DFT results

Crystal, Symmetry, Theory, Theoretical E_gap [eV]
PdHf3V8O24 (palladium hafnium vanadium oxide), "P-1, triclinic", DFT-HSE06, 2.54
LiBaAlAs2 (lithium barium aluminum arsenide), "Fddd, orthorhombic", DFT-HSE06, 1.18